{"compound": "ytterbium iodide YbI2", "space_group": "Pnma", "method": "HSE06 hybrid DFT", "calculated direct band gap [eV]": 3.306, "direction-averaged hole mass mh (harmonic mean) [mₑ]": 3.205}
{"compound": "ZnHg2SSe2", "space_group": "Cmc2_1", "method": "evGW0@r2SCAN", "calculated direct band gap [eV]": 0.594}
{"compound": "BiLa2SbO6", "space_group": "R3", "system": "in the unit cell of Y2BiSbO6", "method": "HSE06 hybrid DFT", "calculated direct band gap [eV]": 4.168}
{"compound": "paraelectric TaLiO3", "system": "+2.25% shear deformation between [0001] and [1-100]", "expt.": "unstrained TaLiO3 (R3c): smallest direct gap 4.9 eV (298 K)", "method": "HSE06 hybrid DFT", "calculated direct band gap [eV]": 4.852, "strain energy [meV/atom]": 2.133, "shearing stress [GPa]": 2.862}
{"compound": "GeBiSbTe4", "space_group": "Cm", "system": "-2.4% equibiaxial strain in (100)", "expt.": "unstrained GeBiSbTe4 (trigonal, R-3m): band gap 0.2 eV", "method": "DFT-LDA", "remark": "doubtful: the gap is so narrow that the bands may be crossed or inverted", "calculated direct band gap [eV]": 0.183}
{"compound": "Ag2HgSnSe4", "space_group": "Pmn21", "method": "MGGAC", "calculated direct band gap [eV]": 0.509}
{"compound": "ordered ZnSe0.125Te0.875", "space_group": "Pmm2", "system": "+2.4% shear deformation between [100] and [001]", "method": "GLLB-SC", "calculated direct band gap [eV]": 1.625}
{"compound": "AsPO4", "space_group": "I4_1/a", "system": "under 6 GPa", "method": "HSE06 hybrid DFT", "calculated direct band gap [eV]": 4.598}